Q: What does HSEsol give for the Mn-Fe-Co compound MnFe3Co2 in Cmmm?
A: The calculated VBM–CBM gap is 0.00 eV.

Task: estimate the mBEEF result for Nb2W5C2N5 in P-6m2.
Answer: N(E) within ~0.4 eV of EF 0.336 states/eV per atom